Computed values

With LC-ωPBE-D3(BJ)/SMD//B3LYP-D4, we obtain for the Si-O bond-breaking step in wet etching of Hf silicate by aqueous H3PO4 (cluster model SiF3-OHf(OH)3) (3 additional explicit H₂O, etchant at 1 mol L⁻¹, associative reaction path) (remark: this method missed its lab check; the metal has fewer neighbors than in many solids, so may react far more easily than its film; the metal may hold too few waters; forms with a further bridge, which can be much lower, were left out) a Gibbs energy barrier at 25 °C (largest rise from the reactants or any minimum reached first) of 60.8 kJ/mol and a log10 of the Eyring rate per bond in s⁻¹ (25 °C, 1 mol/L of etchant) of 2.1. Calculations on the oxidation of SiH(GeH3)(OH)-H (a cluster analogue of SiGe) at its Si-H bond by ethaneperoxoic acid in aqueous media (explicit solvation by 3 further H2O, 1 mol/L etchant, a pathway other than the lowest identified, oxidation proceeding in one step) with ωB97M-V/SMD//B3LYP-D4 (remark: this method missed its lab check; probably too high, as this functional overestimates saddles with a long O-O bond) yield a Gibbs energy barrier at 25 °C (largest rise from the reactants or any minimum reached first) of 133.4 kJ/mol. Calculations on aqueous Ge–H oxidation of germanium, modeled as a Ge(GeH3)2F-H cluster, with H2O2 as the oxidant (explicit solvation by 3 further H2O, 1 mol/L etchant, a pathway other than the lowest identified, oxidation proceeding in one step) with ωB97M-V/C-PCM//B3LYP-D4 (remark: this method missed its lab check; ωB97M-V's barriers for Ge and SiGe are far above those from measured etch rates) yield a Gibbs energy barrier at 25 °C (largest rise from the reactants or any minimum reached first) of 155.8 kJ/mol. With ωB97M-V/C-PCM//B3LYP-D4, we obtain for the aqueous cleavage of the Si-P bond of SiH2(OH)-PH2 (a cluster model of phosphorus-doped silicon) by HF with H3O⁺ (3 additional explicit water molecules, 1 M preassociated etchant, associative pathway) (remark: this method missed its lab check) a Gibbs energy barrier at 25 °C (largest rise from the reactants or any minimum reached first) of 56.0 kJ/mol and a log10 of the Eyring rate per bond in s⁻¹ (25 °C, 1 mol/L of preassociated etchant) of 3.0. Calculations on Ge-N cleavage by aqueous OH⁻ etchant on surface-oxidized Ge nitride (surface cluster model GeF3-NH2) (3 additional explicit H₂O, etchant at 1 mol L⁻¹, associative reaction path) with LC-ωPBE-D3(BJ)/SMD//B3LYP-D4 (remark: this method missed its lab check) yield a Gibbs energy barrier at 25 °C (largest rise from the reactants or any minimum reached first) of 49.8 kJ/mol and a log10 of the Eyring rate per bond in s⁻¹ (25 °C, 1 mol/L of etchant) of 4.1. With DLPNO-CCSD(T)/CBS//B3LYP-D4 plus ωB97M-V/SMD solvation, we obtain for the reaction of the F⁻ anion with WO2(OH)–OWO2OH (model compound for WO3) that cleaves the W–O linkage in water (3 additional explicit water molecules, 1 M etchant, alternative to the lowest pathway found, incoming group binds to the metal first) (remark: this method missed its lab check; the metal has fewer neighbors than in many solids, so may react far more easily than its film; the metal may hold too few waters; ωB97M-V's barriers on metals are below measured ones; forms with a further bridge, which can be much lower, were left out) a Gibbs energy barrier at 25 °C (largest rise from the reactants or any minimum reached first) of 48.1 kJ/mol. With ωB97M-V/SMD//B3LYP-D4, we obtain for the oxidation of the Ga–P bond in the GaP cluster model Ga(OH)2(H2O)-PH2 by H2O2 in aqueous solution (1 mol L⁻¹ etchant, stepwise oxidation mechanism, no extra explicit waters) (remark: this method missed its lab check; B3LYP-D4 and ωB97M-V disagree, so the saddle may be misplaced; probably too high, as this functional overestimates saddles with a long O-O bond; the metal has fewer neighbors than in many solids, so may react far more easily than its film; the metal may hold too few waters; ωB97M-V's barriers on metals are below measured ones) a Gibbs energy barrier at 25 °C (largest rise from the reactants or any minimum reached first) of 99.0 kJ/mol and a log10 of the Eyring rate per bond in s⁻¹ (25 °C, 1 mol/L of etchant) of -4.6. Calculations on aqueous Ge-O scission with H3PO4 as the etching species (Ge(OH)-OGeOH cluster for GeO) (3 additional explicit H₂O, etchant at 1 mol L⁻¹, associative reaction path) with ωB97M-V/C-PCM//B3LYP-D4 (remark: this method missed its lab check; counts from a minimum that may not be reached; rough, as its top isn't a saddle) yield a Gibbs energy barrier at 25 °C (largest rise from the reactants or any minimum reached first, even off the path) of 27.5 kJ/mol and a log10 of the Eyring rate per bond in s⁻¹ (25 °C, 1 mol/L of etchant) of 8.0. With LC-ωPBE-D3(BJ)/SMD//B3LYP-D4, we obtain for silicon–carbon bond scission by the NH2O⁻ ion in water for SiC or SiCO modeled as the cluster SiF3-CH2SiH3 (3 additional explicit H₂O, etchant at 1 mol L⁻¹, associative reaction path) (remark: this method missed its lab check) a Gibbs energy barrier at 25 °C (largest rise from the reactants or any minimum reached first, even off the path) of 133.3 kJ/mol and a log10 of the Eyring rate per bond in s⁻¹ (25 °C, 1 mol/L of etchant) of -10.6. Calculations on H3PO4-mediated Si–N bond hydrolysis in SiF3–N(CH3)2 (SiCN cluster model) in water (3 additional explicit H₂O, etchant at 1 mol L⁻¹, associative reaction path) with ωB97M-V/C-PCM//B3LYP-D4 (remark: this method missed its lab check; rough, as its top isn't a saddle; ωB97M-V's Si-N barriers are far below those from measured etch rates) yield a Gibbs energy barrier at 25 °C (largest rise from the reactants or any minimum reached first) of 63.6 kJ/mol and a log10 of the Eyring rate per bond in s⁻¹ (25 °C, 1 mol/L of etchant) of 1.6. With ωB97M-V/SMD//B3LYP-D4, we obtain for the aqueous cleavage of the Si-Si bond of SiH(SiH3)2-SiH3 (a cluster model of silicon) by HF (4 further explicit waters, etchant at 1 mol/L, an alternative to the lowest path found, direct path with no adduct) (remark: this method missed its lab check) a Gibbs energy barrier at 25 °C (largest rise from the reactants or any minimum reached first) of 123.1 kJ/mol. Calculations on the aqueous scission of the niobium–oxygen bond in NbO(OH)2-ONbO(OH)2 (a molecular model for Nb2O5) by HF in the presence of H3O⁺ (1 M preassembled etchant plus 3 more explicit water molecules, initial binding of the incoming ligand at the metal, not the lowest channel identified) with PBE0-D3(BJ)/SMD//B3LYP-D4 (remark: this method missed its lab check; rough, as a constrained structure stands in for a saddle; a structure keeps a stray imaginary mode; the metal has fewer neighbors than in many solids, so may react far more easily than its film; the metal may hold too few waters; ωB97M-V's barriers on metals are below measured ones; forms with a further bridge, which can be much lower, were left out) yield a Gibbs energy barrier at 25 °C (largest rise from the reactants or any minimum reached first) of 36.0 kJ/mol. With r2SCAN-D4/SMD//B3LYP-D4, we obtain for the aqueous cleavage of the Si-O bond of Si(OH)2-O in the ring Si(OH)2O(SiH2O)4 (a cluster model of SiO2) by H3PO4 with H3O⁺ (associative alternative to the most favorable pathway found, 1 M etchant as a preformed complex, 3 added explicit waters) (remark: this method missed its lab check; the vibrations don't confirm a saddle) a Gibbs energy barrier at 25 °C (largest rise from the reactants or any minimum reached first) of 73.7 kJ/mol. With LC-ωPBE-D3(BJ)/SMD//B3LYP-D4, we obtain for aqueous Si–Si hydrolysis of the silicon model cluster SiF3–SiH2OH (+3 explicit H2O, pure H2O, associative) (remark: this method missed its lab check) a Gibbs energy barrier at 25 °C (largest rise from the reactants or any minimum reached first) of 106.5 kJ/mol and a log10 of the Eyring rate per bond in s⁻¹ (25 °C, in pure water) of -5.9. Calculations on Si-N bond cleavage in Si(NHSiH3)(NH2)2-NHSiH3 (silicon nitride cluster model) by HO2⁻ in water, O-O bond of HO2⁻ retained (3 additional explicit H₂O, etchant at 1 mol L⁻¹, associative reaction path) with LC-ωPBE-D3(BJ)/SMD//B3LYP-D4 (remark: this method missed its lab check; ωB97M-V's Si-N barriers are far below those from measured etch rates) yield a Gibbs energy barrier at 25 °C (largest rise from the reactants or any minimum reached first) of 56.9 kJ/mol and a log10 of the Eyring rate per bond in s⁻¹ (25 °C, 1 mol/L of etchant) of 2.8. With r2SCAN-D4/SMD//B3LYP-D4, we obtain for the hydrolysis of the Si–H bond of SiH2(OH)-H in water (+3 explicit H2O, pure H2O, associative) (remark: this method missed its lab check) a Gibbs energy barrier at 25 °C (largest rise from the reactants or any minimum reached first) of 81.3 kJ/mol and a log10 of the Eyring rate per bond in s⁻¹ (25 °C, in pure water) of -1.4. With r2SCAN-D4/SMD//B3LYP-D4, we obtain for the aqueous reaction Si(OH)F2-OH + HF2⁻ (Si–O bond scission) (3 additional explicit H₂O, etchant at 1 mol L⁻¹, associative reaction path) (remark: this method missed its lab check) a Gibbs energy barrier at 25 °C (largest rise from the reactants or any minimum reached first) of 26.8 kJ/mol and a log10 of the Eyring rate per bond in s⁻¹ (25 °C, 1 mol/L of etchant) of 8.1. With ωB97M-V/C-PCM//B3LYP-D4, we obtain for the aqueous cleavage of the Si-C bond of Si(OH)-CH2 at a corner of the cage Si4(CH2)6, whose other corners bear H (a cluster model of SiC) by acid hydrolysis with H3O⁺ (3 further explicit waters, etchant at 1 mol/L, an alternative to the lowest path found, direct path with no adduct) (remark: this method missed its lab check; probably too high, as the hydronium must stay beside the bond) a Gibbs energy barrier at 25 °C (largest rise from the reactants or any minimum reached first) of 170.6 kJ/mol. With DLPNO-CCSD(T)/CBS//B3LYP-D4 plus ωB97M-V/SMD solvation, we obtain for the aqueous cleavage of the Si-Si bond of SiF3-SiH2PH2 (a cluster model of phosphorus-doped silicon) by F⁻ (3 additional explicit water molecules, 1 M etchant, associative pathway, not the lowest path found) (remark: this method missed its lab check; rough, as a constrained structure stands in for a saddle) a Gibbs energy barrier at 25 °C (largest rise from the reactants or any minimum reached first) of 75.8 kJ/mol. With PBE0-D3(BJ)/SMD//B3LYP-D4, we obtain for the cleavage of the Ge–Ge bond in GeH2(GeH3)-GeH3 (Ge cluster model) by F⁻ in aqueous solution (2 extra explicit H2O, [etchant] = 1 M, direct, adduct-free alternative to the lowest pathway found) (remark: this method missed its lab check; rough, as a constrained structure stands in for a saddle; ωB97M-V's barriers for Ge and SiGe are far above those from measured etch rates) a Gibbs energy barrier at 25 °C (largest rise from the reactants or any minimum reached first) of 147.8 kJ/mol. With r2SCAN-D4/SMD//B3LYP-D4, we obtain for water attack on Si(OH)2F-OH with Si–O bond rupture under aqueous conditions (+3 explicit H2O, pure H2O, associative) (remark: this method missed its lab check) a Gibbs energy barrier at 25 °C (largest rise from the reactants or any minimum reached first) of 43.6 kJ/mol and a log10 of the Eyring rate per bond in s⁻¹ (25 °C, in pure water) of 5.2. Calculations on aqueous Al-O scission with HF as the etching species (AlF2(H2O)-OAl(OH)2(H2O) cluster for Al2O3) (pathway with the entering group first bound to the metal, at 1 M etchant with 3 more explicit waters) with ωB97M-V/C-PCM//B3LYP-D4 (remark: this method missed its lab check; the metal has fewer neighbors than in many solids, so may react far more easily than its film; the metal may hold too few waters; ωB97M-V's barriers on metals are below measured ones; forms with a further bridge, which can be much lower, were left out) yield a Gibbs energy barrier at 25 °C (largest rise from the reactants or any minimum reached first) of 34.0 kJ/mol and a log10 of the Eyring rate per bond in s⁻¹ (25 °C, 1 mol/L of etchant) of 6.8. Calculations on the aqueous cleavage of the Si-O bond of Si(NH2)3-OSiH3 (a cluster model of silicon oxynitride) by HO2⁻ (keeping its O-O bond) (3 additional explicit water molecules, 1 M etchant, associative pathway, not the lowest path found) with PBE0-D3(BJ)/SMD//B3LYP-D4 (remark: this method missed its lab check) yield a Gibbs energy barrier at 25 °C (largest rise from the reactants or any minimum reached first) of 53.0 kJ/mol. Calculations on the HF2⁻ etching of the Si-H bond of the SiH(CH3)2-H cluster (model for H-rich SiC or SiCO) in water (1 M etchant, +3 explicit H2O, direct reaction, no adduct formed) with ωB97M-V/SMD//B3LYP-D4 (remark: this method missed its lab check) yield a Gibbs energy barrier at 25 °C (largest rise from the reactants or any minimum reached first) of 83.7 kJ/mol, a log10 of the Eyring rate per bond in s⁻¹ (25 °C, 1 mol/L of etchant) of -1.9 and a log10 of the second-order Eyring rate constant per bond in L mol⁻¹ s⁻¹ (25 °C, dilute limit) of -1.9. Calculations on Si-N bond cleavage in Si(NH2)2F-N(SiH3)2 (silicon nitride cluster model) by HO2⁻ in water, O-O bond of HO2⁻ retained (3 additional explicit H₂O, etchant at 1 mol L⁻¹, associative reaction path) with LC-ωPBE-D3(BJ)/SMD//B3LYP-D4 (remark: this method missed its lab check; probably overstates the barrier, as another protonated group would leave first; ωB97M-V's Si-N barriers are far below those from measured etch rates) yield a Gibbs energy barrier at 25 °C (largest rise from the reactants or any minimum reached first) of 79.2 kJ/mol and a log10 of the Eyring rate per bond in s⁻¹ (25 °C, 1 mol/L of etchant) of -1.1. Calculations on the aqueous cleavage of the In-O bond of In(OH)2(H2O)-OSi(OH)3 (a cluster model of a silicate of In) by HCl (3 further explicit waters, etchant at 1 mol/L, its parts already together, a path on which the metal first binds the new group) with r2SCAN-D4/SMD//B3LYP-D4 (remark: this method missed its lab check; the metal has fewer neighbors than in many solids, so may react far more easily than its film; the metal may hold too few waters; ωB97M-V's barriers on metals are below measured ones; forms with a further bridge, which can be much lower, were left out) yield a Gibbs energy barrier at 25 °C (largest rise from the reactants or any minimum reached first) of 25.8 kJ/mol and a log10 of the Eyring rate per bond in s⁻¹ (25 °C, 1 mol/L of preassociated etchant) of 8.3. With PBE0-D3(BJ)/SMD//B3LYP-D4, we obtain for the aqueous cleavage of the Si-O bond of Si(CH3)2(OH)-OSiH3 (a cluster model of a low-k organosilicate) by H2PO4⁻ (3 further explicit waters, etchant at 1 mol/L, an alternative to the lowest path found, direct path with no adduct) (remark: this method missed its lab check) a Gibbs energy barrier at 25 °C (largest rise from the reactants or any minimum reached first) of 97.3 kJ/mol. Calculations on Si-N bond breaking by H2O (aqueous, Si3N4 cluster model SiF3-N(SiH3)2) (no further explicit waters, etchant at 1 mol/L, an alternative to the lowest path found, associative path) with LC-ωPBE-D3(BJ)/SMD//B3LYP-D4 (remark: this method missed its lab check; ωB97M-V's Si-N barriers are far below those from measured etch rates) yield a Gibbs energy barrier at 25 °C (largest rise from the reactants or any minimum reached first) of 110.2 kJ/mol. Calculations on wet-chemical oxidation of the Ge-Ge bond in the germanium model cluster GeH(OH)2-GeH3 by aqueous H2O2 containing NH3 (stepwise oxidation by 1 molar preassociated etchant with 3 added explicit waters) with r2SCAN-D4/SMD//B3LYP-D4 (remark: this method missed its lab check; ωB97M-V's barriers for Ge and SiGe are far above those from measured etch rates) yield a Gibbs energy barrier at 25 °C (largest rise from the reactants or any minimum reached first) of 55.4 kJ/mol and a log10 of the Eyring rate per bond in s⁻¹ (25 °C, 1 mol/L of preassociated etchant) of 3.1. With LC-ωPBE-D3(BJ)/SMD//B3LYP-D4, we obtain for the aqueous cleavage of the In-O bond of In(OH)2(H2O)-OSi(OH)3 (a cluster model of a silicate of In) by HF with H3O⁺ (3 further explicit waters, etchant at 1 mol/L, its parts already together, a path on which the metal first binds the new group) (remark: this method missed its lab check; the metal has fewer neighbors than in many solids, so may react far more easily than its film; the metal may hold too few waters; ωB97M-V's barriers on metals are below measured ones; forms with a further bridge, which can be much lower, were left out) a Gibbs energy barrier at 25 °C (largest rise from the reactants or any minimum reached first) of 44.6 kJ/mol and a log10 of the Eyring rate per bond in s⁻¹ (25 °C, 1 mol/L of preassociated etchant) of 5.0. With r2SCAN-D4/SMD//B3LYP-D4, we obtain for aqueous-phase Si-N cleavage by HF + H3PO4 in Si(NH2)(OH)2-N(SiH3)2 (SiN cluster model) (3 additional explicit water molecules, 1 M preassociated etchant, associative pathway) (remark: this method missed its lab check; probably overstates the barrier, as another protonated group would leave first; ωB97M-V's Si-N barriers are far below those from measured etch rates) a Gibbs energy barrier at 25 °C (largest rise from the reactants or any minimum reached first) of 20.7 kJ/mol and a log10 of the Eyring rate per bond in s⁻¹ (25 °C, 1 mol/L of preassociated etchant) of 9.2. Calculations on the aqueous cleavage of the B-O bond of [BF3-OSiH3]⁻ (a cluster model of borosilicate glass) by water (helped by H3PO4) (dissociative alternative pathway (not the lowest found), 3 added explicit waters, etchant concentration 1 M) with LC-ωPBE-D3(BJ)/SMD//B3LYP-D4 (remark: this method missed its lab check; rough, as a constrained structure stands in for a saddle) yield a Gibbs energy barrier at 25 °C (largest rise from the reactants or any minimum reached first) of 141.8 kJ/mol.